DFT results

With PET-MAD-S 1.6 (machine-learned potential), we obtain for a neutral Ta vacancy (next to 2 Mo, 2 Ta and 4 W) in Ta3W3Mo2 in Amm2 (32-atom cell, from the pure elements) a defect formation energy of 3.79 eV. With HSE06, we obtain for a Pt_{Ag}⁰ center in monoclinic Ru2PtAg in Cm, monoclinic (36-atom cell, from the pure elements) (remark: doubtful: it includes the strain energy of another functional's geometry) a defect formation energy of -0.35 eV. Calculations on a neutral Hg vacancy in CsRbHgTe in F-43m (32-atom cell, from the pure elements) with HSE06 (remark: doubtful: it includes the strain energy of another functional's geometry) yield a defect formation energy of -0.07 eV. Calculations on a neutral O vacancy (next to 1 P) in SrBPO5 in P3121 (24-atom cell, from the pure elements) with r²SCAN yield a defect formation energy of 4.64 eV. Calculations on a V_{Bi}⁰ center in tetragonal Ca4Bi2Sb in I-42d, tetragonal (28-atom cell, from the pure elements) with HSE06 (remark: doubtful: it includes the strain energy of another functional's geometry) yield a defect formation energy of 0.17 eV. With LDA, we obtain for a V_{Zr}⁰ center in hexagonal Zr2S in P6_3/mmc, hexagonal (24-atom cell, S-rich) (remark: doubtful: it includes the strain energy of another functional's geometry) a defect formation energy of 1.61 eV. Calculations on a neutral Ga vacancy (next to 3 As, 2 Ga and 1 Sb) in Ga2AsSb in P21 (32-atom cell, from the pure elements) with HSE06 (remark: doubtful: it includes the strain energy of another functional's geometry) yield a defect formation energy of 0.35 eV. With HSE06, we obtain for an O_{i}⁰ center in trigonal Hg2Zn4SeTe5 in P3m1, trigonal (36-atom cell, from the pure elements) (remark: doubtful: it includes the strain energy of another functional's geometry) a defect formation energy of -0.10 eV. With optPBE-vdW, we obtain for a Hf_{i}⁰ center in monoclinic HfPt3S2Se6 in Cm, monoclinic (24-atom cell, from the pure elements) (remark: doubtful: it includes the strain energy of another functional's geometry) a defect formation energy of -1.49 eV. Calculations on a V_{W}⁰ center in tetragonal Co2WSi3 in P-4m2, tetragonal (24-atom cell, from the pure elements) with HSE06 (remark: doubtful: it includes the strain energy of another functional's geometry) yield a defect formation energy of 2.41 eV. With LDA, we obtain for a neutral Hg vacancy (site 3 of 3) in CdHg3Zn3Te7 in R3m (42-atom cell, from the pure elements) (remark: doubtful: it includes the strain energy of another functional's geometry) a defect formation energy of 1.67 eV. Calculations on a V_{P}⁰ center (site 1 of 6) in monoclinic In2GaP3 in Cm, monoclinic (36-atom cell, from the pure elements) with r²SCAN (remark: doubtful) yield a defect formation energy of 3.14 eV. Calculations on a neutral Zr-on-Pd antisite in ZrPdAg in P63/mmc (36-atom cell, from the pure elements) with r²SCAN (remark: doubtful: the cell's symmetry or starting geometry may have kept it from a lower structure) yield a defect formation energy of 2.68 eV. Calculations on a neutral Al vacancy in Sc3RuGa2Al3 in P31m (27-atom cell, from the pure elements) with r²SCAN yield a defect formation energy of 2.80 eV. With PET-OMat-S (machine-learned potential), we obtain for a Ga_{i}⁰ center in hexagonal Y6GaBi2 in P-62m, hexagonal (27-atom cell, from the pure elements) a defect formation energy of -0.04 eV. With HSE06, we obtain for a neutral Ni vacancy in NiMn2O4 in Imma (28-atom cell, from the pure elements) (remark: doubtful: it includes the strain energy of another functional's geometry) a defect formation energy of 4.58 eV. With r2SCAN+SOC, we obtain for a V_{Ge}⁰ center (site 3 of 3) in orthorhombic Ge5Si2C in Cmm2, orthorhombic (32-atom cell, from the pure elements) (remark: doubtful: it includes the strain energy of another functional's geometry) a defect formation energy of 1.93 eV. With PET-OMAD-S (machine-learned potential), we obtain for a V_{Cu}⁰ center in tetragonal Ti4Rh5Cu in P4/mmm, tetragonal (40-atom cell, from the pure elements) a defect formation energy of 0.94 eV. Calculations on a Ge_{i}⁰ center in trigonal GeSi3C3Sn in P3m1, trigonal (48-atom cell, from the pure elements) with r2SCAN+SOC (remark: doubtful: it includes the strain energy of another functional's geometry) yield a defect formation energy of 1.60 eV. With HSE06, we obtain for a Hg_{Cd}⁰ center (next to 2 S and 2 Te) in monoclinic CdHgSTe in Pm, monoclinic (24-atom cell, from the pure elements) (remark: doubtful: it includes the strain energy of another functional's geometry) a defect formation energy of 0.85 eV. Calculations on an Ag_{Se}⁰ center in tetragonal silver aluminum diselenide in P-4m2, tetragonal (32-atom cell, from the pure elements) with HSE06 yield a defect formation energy of 3.73 eV. Calculations on a H_{i}⁰ center in rhombohedral Cu2Ni3Ge2 in R-3m, rhombohedral (28-atom cell, from the pure elements) with GGA-PBEsol yield a defect formation energy of 0.31 eV. With PET-MAD-S 1.6 (machine-learned potential), we obtain for a neutral Ti vacancy in LaTiSb2 in P4/nmm (32-atom cell, from the pure elements) a defect formation energy of 1.00 eV. With HSE06, we obtain for a V_{Ge}⁰ center (site 2 of 3) in monoclinic Ge3BiGaTe6 in Cm, monoclinic (33-atom cell, from the pure elements) (remark: doubtful: it includes the strain energy of another functional's geometry) a defect formation energy of 0.80 eV.